Simulation summary

| compound | symmetry | case | functional | remark | result |
|---|---|---|---|---|---|
| α-Ga2O3 | R-3c | Mn on Ga's site | r2SCAN with HSE06 band edges | this method missed its lab check | minimum stable charge state -1 e |
| silicon | - | lithium in an interstitial position complexed with a single vacancy ($\mathrm{Li_{i}}$–$\mathrm{v_{Si}}$), charge +1, spin 1, about Cs symmetry, nucleus: Si with 4 Si at 2.35 to 2.36 Å, 3.66 Å from the atom with the most spin, mean of 2 alike | PBEsol on HSE06 geometries | the isotropic part lacks core polarization | ²⁹Si Fermi contact term -6.84 MHz; A$_{dip}$(²⁹Si) (A∥ = A$_{iso}$ + 2A_dip) -2.06 MHz |
| gas-phase dissociative ionization e⁻ + EtCHO → C2H5 + HCO⁺ + 2 e⁻ | - | parent molecule: propanal | PBE0-D3(BJ)//ωB97X-D3(BJ) | - | thermodynamic threshold (T = 0 K) 11.88 eV |
| pseudomorphic W film on Re(0001) | - | - | rev-vdW-DF2 | the same calculation in r2SCAN+rVV10 missed its lab check on wetting | ΔE per atom for adding monolayer 1 from unstrained bulk metal (< 0 for wetting) 0.40 eV; per-atom energy of added monolayer 2 with the unstrained bulk metal as zero 0.35 eV; per-atom energy of added monolayer 3 with the unstrained bulk metal as zero 0.42 eV; γ(1 ML/substrate) − γ(bare substrate), with μ$_{metal}$ = E$_{bulk}$ 0.98 J/m²; average energy per atom to desorb the whole first monolayer as free atoms 8.33 eV |